First-principles data

* amorphous SiO2 with 4.1 OH/nm², bis(ethylcyclopentadienyl)ruthenium adsorbed on a full inhibitor layer of acetylacetone (enol) (bound by Hacac → C5H7O2* + H*; 0.7 per nm²), 1.45 nm² cell: transition-state theory on optB88-vdW//r²SCAN+rVV10 (remark: not checked against measurements; one patch of a glass that a learned potential made; the slab has a lower form; with estimated vibrations) Arrhenius activation energy for molecular desorption (250 °C) 1.24 eV, base-10 logarithm of the rate constant for desorption of the intact molecule in s⁻¹ at 150 °C 3.5, base-10 logarithm of the rate constant for desorption of the intact molecule in s⁻¹ at 250 °C 6.3, base-10 logarithm of the rate constant for desorption of the intact molecule in s⁻¹ at 350 °C 8.2
* amorphous Si3N4 with 4.3 NH2 and 4.3 NH per nm², Mo(CO)6 adsorbed on a full inhibitor layer of butyltrihydroxysilane (bound by Si(nBu)(OH)3 + NH2* → SiC4H11O3* + NH3; 3.4 per nm²), 1.16 nm² cell: transition-state theory on ωB97M-V//r²SCAN+rVV10 (remark: not checked against measurements; one patch of a glass that a learned potential made; the slab has a lower form; with estimated vibrations) Arrhenius activation energy for molecular desorption (250 °C) 0.45 eV, base-10 logarithm of the rate constant for desorption of the intact molecule in s⁻¹ at 150 °C 11.1, base-10 logarithm of the rate constant for desorption of the intact molecule in s⁻¹ at 250 °C 12.1, base-10 logarithm of the rate constant for desorption of the intact molecule in s⁻¹ at 350 °C 12.8
* bare molybdenum(110), (tert-butylimido)tris(dimethylamido)tantalum adsorbed, 1.12 nm² cell: transition-state theory on optB88-vdW//r²SCAN+rVV10 (remark: not checked against measurements) Arrhenius activation energy for molecular desorption (250 °C) 3.71 eV, base-10 logarithm of the rate constant for desorption of the intact molecule in s⁻¹ at 150 °C -20.9, base-10 logarithm of the rate constant for desorption of the intact molecule in s⁻¹ at 250 °C -12.4, base-10 logarithm of the rate constant for desorption of the intact molecule in s⁻¹ at 350 °C -6.6, base-10 logarithm of the rate constant for desorption of the intact molecule in s⁻¹ at 450 °C -2.5
* amorphous HfO2 with 6.7 OH/nm², trichloro(cyclopentadienyl)hafnium adsorbed on a full inhibitor layer of (dimethylamino)trimethylsilane (bound by SiMe3(NMe2) + H* → SiC3H9* + C2H7N; 2.5 per nm²), 1.19 nm² cell: transition-state theory on optB88-vdW//r²SCAN+rVV10 (remark: not checked against measurements; one patch of a glass that a learned potential made; with estimated vibrations) Arrhenius activation energy for molecular desorption (250 °C) 0.82 eV, base-10 logarithm of the rate constant for desorption of the intact molecule in s⁻¹ at 150 °C 8.0, base-10 logarithm of the rate constant for desorption of the intact molecule in s⁻¹ at 250 °C 9.8, base-10 logarithm of the rate constant for desorption of the intact molecule in s⁻¹ at 350 °C 11.1
* bare W(110), MoCl5 adsorbed on a full inhibitor layer of butylphosphonic acid (bound by BuPO3H2 → PC4H10O3* + ½ H2; 5.4 per nm²), less one molecule per cell,, 1.48 nm² cell: transition-state theory on r²SCAN+rVV10 (remark: not checked against measurements; the adsorbed precursor is ionized, so this holds only at about one per cell; the reference layer relaxed to a lower form; with estimated vibrations) Arrhenius activation energy for molecular desorption (400 °C) 2.51 eV, log10 A (s⁻¹), molecular desorption, 400 °C 16.8, base-10 logarithm of the rate constant for desorption of the intact molecule in s⁻¹ at 250 °C -7.4, base-10 logarithm of the rate constant for desorption of the intact molecule in s⁻¹ at 400 °C -2.0, base-10 logarithm of the rate constant for desorption of the intact molecule in s⁻¹ at 550 °C 1.4
* bare copper(111), RuO4 adsorbed on a full inhibitor layer of aniline (bound by aniline → C6H6N* + ½ H2; 5.4 per nm²), less one molecule per cell,, 1.48 nm² cell: transition-state theory on optB88-vdW//r²SCAN+rVV10 (remark: not checked against measurements; it binds more strongly between the inhibitors; the adsorbed precursor is ionized, so this holds only at about one per cell; with estimated vibrations) Arrhenius activation energy for molecular desorption (250 °C) 0.59 eV, base-10 logarithm of the rate constant for desorption of the intact molecule in s⁻¹ at 150 °C 8.4, base-10 logarithm of the rate constant for desorption of the intact molecule in s⁻¹ at 250 °C 9.7, base-10 logarithm of the rate constant for desorption of the intact molecule in s⁻¹ at 350 °C 10.6
* bare Ru(0001), bis(ethylcyclopentadienyl)ruthenium adsorbed on a full inhibitor layer of butylamine (bound by BuNH2 → C4H10N* + ½ H2; 2.5 per nm²), 1.57 nm² cell: transition-state theory on r²SCAN+rVV10 (remark: not checked against measurements; with estimated vibrations) Arrhenius activation energy for molecular desorption (250 °C) 0.79 eV, log10 A (s⁻¹), molecular desorption, 250 °C 18.2, base-10 logarithm of the rate constant for desorption of the intact molecule in s⁻¹ at 150 °C 8.8, base-10 logarithm of the rate constant for desorption of the intact molecule in s⁻¹ at 250 °C 10.6, base-10 logarithm of the rate constant for desorption of the intact molecule in s⁻¹ at 350 °C 11.8
* amorphous Al2O3 with 7.2 OH/nm², tetraisopropoxohafnium adsorbed, 2.22 nm² cell: transition-state theory on ωB97M-V//r²SCAN+rVV10 (remark: not checked against measurements; includes a surface proton's move; one patch of a glass that a learned potential made; the slab has a lower form) Arrhenius activation energy for molecular desorption (250 °C) 2.86 eV, base-10 logarithm of the rate constant for desorption of the intact molecule in s⁻¹ at 150 °C -11.3, base-10 logarithm of the rate constant for desorption of the intact molecule in s⁻¹ at 250 °C -4.8, base-10 logarithm of the rate constant for desorption of the intact molecule in s⁻¹ at 350 °C -0.4, base-10 logarithm of the rate constant for desorption of the intact molecule in s⁻¹ at 450 °C 2.8
* AlN(0001) surface terminated by NH2 on three quarters of the top Al and by NH3 on the remaining quarter, (dimethylamino)trimethylsilane adsorbed, 1.00 nm² cell: transition-state theory on HSE06-D3(BJ)//r²SCAN+rVV10 (remark: not checked against measurements; the polar slab has an unscreened field) Arrhenius activation energy for molecular desorption (250 °C) 0.53 eV, base-10 logarithm of the rate constant for desorption of the intact molecule in s⁻¹ at 150 °C 11.1, base-10 logarithm of the rate constant for desorption of the intact molecule in s⁻¹ at 250 °C 12.3, base-10 logarithm of the rate constant for desorption of the intact molecule in s⁻¹ at 350 °C 13.1
* hydroxylated (-111) surface of monoclinic ZrO2, with 4.5 bridging OH groups per nm², bis(ethylcyclopentadienyl)ruthenium adsorbed on a full inhibitor layer of butanethiol (bound by BuSH + OH* → C4H9S* + H2O; 3.0 per nm²), 1.33 nm² cell: transition-state theory on HSE06-D3(BJ)//r²SCAN+rVV10 (remark: not checked against measurements; with estimated vibrations) Arrhenius activation energy for molecular desorption (250 °C) 0.80 eV, base-10 logarithm of the rate constant for desorption of the intact molecule in s⁻¹ at 150 °C 8.7, base-10 logarithm of the rate constant for desorption of the intact molecule in s⁻¹ at 250 °C 10.5, base-10 logarithm of the rate constant for desorption of the intact molecule in s⁻¹ at 350 °C 11.8
* clean (100) surface of TiN, MoCl5 adsorbed on a full inhibitor layer of hexanethiol (bound by HexSH → C6H13S* + ½ H2; 5.6 per nm²), 1.78 nm² cell: transition-state theory on rev-vdW-DF2//r²SCAN+rVV10 (remark: not checked against measurements; the adsorbed precursor is ionized, so this holds only at about one per cell; with estimated vibrations) Arrhenius activation energy for molecular desorption (400 °C) 0.54 eV, base-10 logarithm of the rate constant for desorption of the intact molecule in s⁻¹ at 250 °C 11.7, base-10 logarithm of the rate constant for desorption of the intact molecule in s⁻¹ at 400 °C 12.8
* amorphous TiO2 with 4.1 OH/nm², HfCl4 adsorbed on a full inhibitor layer of acetylacetone (enol) (bound by Hacac + OH* → C5H7O2* + H2O; 2.0 per nm²), less one molecule per cell,, 1.46 nm² cell: transition-state theory on ωB97M-V//r²SCAN+rVV10 (remark: not checked against measurements; a better pose may have been missed; one patch of a glass that a learned potential made; with estimated vibrations) Arrhenius activation energy for molecular desorption (250 °C) 1.90 eV, base-10 logarithm of the rate constant for desorption of the intact molecule in s⁻¹ at 150 °C -4.6, base-10 logarithm of the rate constant for desorption of the intact molecule in s⁻¹ at 250 °C -0.3, base-10 logarithm of the rate constant for desorption of the intact molecule in s⁻¹ at 350 °C 2.7